We ran HSE06 on TiCuRhGa (F-43m) and found that its computed band gap is 0.00 eV.
We ran HSE06 on ZnSr$_{3}$O (Pm-3m) (remark: without LO-TO splitting) and found that its highest zone-center phonon is 218 cm-1.
We ran rev-vdW-DF2 on Zn$_{6}$CuPd$_{2}$ (P-62m) and found that its density of states within about 0.2 eV of the Fermi level is 0.266 states/eV per atom.
When HfAg$_{2}$Cs$_{2}$Se$_{3}$S (P1) is calculated with rev-vdW-DF2 (remark: doubtful: it includes the strain energy of another functional's geometry), the formation energy is -1.04 eV/atom.
We ran PBEsol on WZnN$_{2}$ (P6$_{3}$/mmc) (remark: doubtful: the gap is so narrow that the bands may be inverted) and found that its electron effective mass is 0.44 m_e.
We ran r²SCAN+SOC on ZrCu$_{2}$P$_{2}$ (P-3m1) (+1.5% uniaxial deformation along [0001]) and found that its volume is 15.5 Å³/atom.
We ran r2SCAN on CaZnIn (I4/mmm) and found that its resistivity times mean free path, ρλ (along c) is 24.68 10⁻¹⁶ Ω m².
When ordered CsK$_{0.5}$Rb$_{0.5}$AuP (Pm) is calculated with SevenNet-l3i5 (machine-learned potential), the formation energy is -0.48 eV/atom.